Simulation summary

- MgZnSeS (R3m): r²SCAN shear elastic modulus 24.1 GPa, modulus of elasticity 64.0 GPa, Poisson ratio (ν) 0.33, ρ_calc 3.66 g cm⁻³, bulk modulus under hydrostatic loading 61.8 GPa, A^U 1.1
- ThV2O6(SeO3) (Pbcm): r²SCAN shear elastic modulus 39.5 GPa, modulus of elasticity 106 GPa, Poisson ratio (ν) 0.34, ρ_calc 5.18 g cm⁻³, bulk modulus under hydrostatic loading 107 GPa, A^U 1.1
- Mn4Al13Si4 (F-43m): r²SCAN shear elastic modulus 74.4 GPa, modulus of elasticity 181 GPa, Poisson ratio (ν) 0.22, ρ_calc 3.64 g cm⁻³, bulk modulus under hydrostatic loading 106 GPa, A^U 0.08
- 2H delafossite AgInO2: r²SCAN shear elastic modulus 32.0 GPa, modulus of elasticity 88.5 GPa, Poisson ratio (ν) 0.38, ρ_calc 7.17 g cm⁻³, bulk modulus under hydrostatic loading 122 GPa, A^U 6.0
- YbRu2Al10 (Cmcm): r²SCAN shear elastic modulus 74.6 GPa, modulus of elasticity 185 GPa, Poisson ratio (ν) 0.24, ρ_calc 5.14 g cm⁻³, bulk modulus under hydrostatic loading 119 GPa, A^U 0.12
- Sr2Sc2O5 (P4/mmm): r²SCAN shear elastic modulus 36.4 GPa, modulus of elasticity 99.5 GPa, Poisson ratio (ν) 0.36, ρ_calc 4.41 g cm⁻³, bulk modulus under hydrostatic loading 119 GPa, A^U 11
- MoNi5Cu2 (I4/mmm): r²SCAN shear elastic modulus 86.4 GPa, modulus of elasticity 229 GPa, Poisson ratio (ν) 0.32, ρ_calc 9.52 g cm⁻³, bulk modulus under hydrostatic loading 215 GPa, A^U 0.88
- Ta2PtSe6 (C2/m): r²SCAN+rVV10 shear elastic modulus 21.3 GPa, modulus of elasticity 54.8 GPa, Poisson ratio (ν) 0.29, ρ_calc 8.53 g cm⁻³, bulk modulus under hydrostatic loading 33.2 GPa, A^U 4.7
- cubic perovskite CsAuCl3: r²SCAN+rVV10 shear elastic modulus 17.8 GPa, modulus of elasticity 47.5 GPa, Poisson ratio (ν) 0.33, ρ_calc 5.44 g cm⁻³, bulk modulus under hydrostatic loading 46.5 GPa, A^U 0.12
- GeAs (I4mm): r²SCAN shear elastic modulus 42.9 GPa, modulus of elasticity 107 GPa, Poisson ratio (ν) 0.25, ρ_calc 6.01 g cm⁻³, bulk modulus under hydrostatic loading 70.0 GPa, A^U 2.3; vs measured: density 6.1 g/cm³ (tetragonal high-pressure phase (distorted NaCl), quenched, X-ray density)
- LaYIr4 (F-43m): r²SCAN shear elastic modulus 76.0 GPa, modulus of elasticity 202 GPa, Poisson ratio (ν) 0.33, ρ_calc 14.9 g cm⁻³, bulk modulus under hydrostatic loading 198 GPa, A^U 0.23
- WMnIr6 (P4/mmm): r²SCAN shear elastic modulus 211 GPa, modulus of elasticity 521 GPa, Poisson ratio (ν) 0.24, ρ_calc 20.3 g cm⁻³, bulk modulus under hydrostatic loading 330 GPa, A^U 0.38
- LaPt3Si (P4mm): r²SCAN shear elastic modulus 57.3 GPa, modulus of elasticity 153 GPa, Poisson ratio (ν) 0.34, ρ_calc 13.3 g cm⁻³, bulk modulus under hydrostatic loading 156 GPa, A^U 0.13
- Hf3Zn3N (Fd-3m): r²SCAN shear elastic modulus 94.8 GPa, modulus of elasticity 235 GPa, Poisson ratio (ν) 0.24, ρ_calc 11.6 g cm⁻³, bulk modulus under hydrostatic loading 150 GPa, A^U 0.00
- Ag9Ge2O8I (C2/m): r²SCAN shear elastic modulus 10.9 GPa, modulus of elasticity 31.1 GPa, Poisson ratio (ν) 0.43, ρ_calc 6.86 g cm⁻³, bulk modulus under hydrostatic loading 66.8 GPa, A^U 0.87
- BaSm2NiO5 (Immm): r²SCAN+U shear elastic modulus 68.8 GPa, modulus of elasticity 177 GPa, Poisson ratio (ν) 0.29, ρ_calc 7.40 g cm⁻³, bulk modulus under hydrostatic loading 138 GPa, A^U 0.62